Calculated properties

PBEsol run on AgCl6NaSr2 (R3) finished: V/N = 27.4 Å3/atom
r²SCAN run on Al5Cu (Pmmm) finished: DOS near E_F (about ±0.2 eV) = 0.332 states/eV per atom, unscreened plasma energy averaged over polarisation directions = 9.959 eV, ρ × λ (directional average) = 6.438 10⁻¹⁶ Ω m²
PBEsol run on GaAl4As4Sb (Imm2) (remark: doubtful) finished: ε_s = 12.9
GFN1-xTB (tight binding) run on Al2AsInP2 (P3m1) finished: polycrystalline shear modulus in the Voigt-Reuss-Hill approximation = 25.74 GPa, VRH-averaged elastic modulus E = 68.39 GPa, C11 = 107.0 GPa, C12 = 50.62 GPa, C13 = 41.32 GPa, C33 = 118.0 GPa
GFN1-xTB (tight binding) run on B2NP (Pmc21), ε_biax = +2.4% in the (001) plane finished: V/N = 9.2 Å3/atom
PBEsol run on AuS2Sc (R-3m) finished: formation enthalpy = -1.20 eV atom⁻¹
r2SCAN+D3(BJ) run on GeMgO4Zn (Cmc21) finished: one-third of the trace of the high-frequency dielectric tensor = 3.844, n_∞ (orientational average) = 1.961
EAM (force field) run on CuPdNi2 (P2/m) finished: largest normal-mode wavenumber at the simulation cell's Brillouin-zone center = 287.4 cm⁻¹, ΔE_mix vs. R-3m PdNi and R-3m CuNi = 4.850 meV/atom